Simulation summary

crystal & space group & case & experimental value & theory & remark & result \\
\hline
vanadium atom replacing one tungsten atom in a freestanding 2H-phase WS2 monolayer biaxially stretched by 2% & - & - & - & r2SCAN+rVV10 & such values missed their lab check & transition level above valence band (+1/0) -0.30 eV; transition level below conduction band (+1/0) 1.77 eV; transition level relative to the vacuum level (+1/0) -6.12 eV; transition level above valence band (0/-1) 0.57 eV; transition level below conduction band (0/-1) 0.90 eV; transition level relative to the vacuum level (0/-1) -5.24 eV \\
cubic CaF2 & Fm-3m, #225 & arsenic-for-calcium substitution & - & hybrid DFT (HSE06) & the host's gap may be too narrow & transition level above valence band (+3/+1) 2.49 eV; transition level below conduction band (+3/+1) 6.95 eV; transition level above valence band (+1/0) 5.92 eV; transition level below conduction band (+1/0) 3.52 eV; transition level above valence band (0/-1) 6.31 eV; transition level below conduction band (0/-1) 3.14 eV \\
monoclinic InGaZnO4 & P2/m, #10 & nitrogen-for-oxygen substitution next to a fluorine-for-oxygen substitution, cation-ordered structure, lowest-energy configuration for each charge state & - & DD-r2SCAN & its two charges lie on unlike sites or axes; not checked against measurements & transition level above valence band (+1/0) 2.21 eV; pressure coefficient of the transition level's height above the valence band (+1/0) -22 meV/GPa; pressure coefficient of the transition level's depth below the conduction band (+1/0) 45 meV/GPa \\
zircon-type HfSiO4 & - & hydrogen at an interstitial site next to a boron-for-silicon substitution, energetically preferred configuration in each charge state & - & hybrid DFT (HSE06) & the pair may not be bound; not checked against measurements & transition level above valence band (0/-2) 5.77 eV; pressure coefficient of the transition level's height above the valence band (0/-2) 18 meV/GPa; pressure coefficient of the transition level's depth below the conduction band (0/-2) 7 meV/GPa \\
B4C & Cm & interstitial Mo & - & r2SCAN with HSE06 band edges & a lower state may be missing; less sure for a partly filled d or f shell; a charge may not be stable; the host's gap may be too narrow & transition level above valence band (+1/0) 1.56 eV; transition level below conduction band (+1/0) 2.24 eV \\
Be_In in free-standing monolayer InSe & - & - & - & hybrid DFT (HSE06) & such values missed their lab check & transition level above valence band (+1/0) 0.97 eV; transition level below conduction band (+1/0) 1.29 eV; transition level relative to the vacuum level (+1/0) -5.46 eV; transition level above valence band (0/-1) 1.20 eV; transition level below conduction band (0/-1) 1.07 eV; transition level relative to the vacuum level (0/-1) -5.24 eV \\
zinc-blende CdS & F-43m, #216 & aluminum at an interstitial site & - & r2SCAN with HSE06 band edges & a lower state may be missing; an unsure finite-size correction; the guest may have taken a host atom's site & transition level above valence band (+3/+1) 1.80 eV; transition level below conduction band (+3/+1) 0.31 eV \\
α-Ga2O3 & - & nitrogen-for-oxygen substitution & Ga2O3 (β, C2/m): defect level above the valence band = 0.165 eV (film, for N, acceptor) & r2SCAN with HSE06 band edges & the host's gap may be too narrow; this method missed its lab check & transition level above valence band (0/-1) 2.32 eV; transition level below conduction band (0/-1) 2.32 eV \\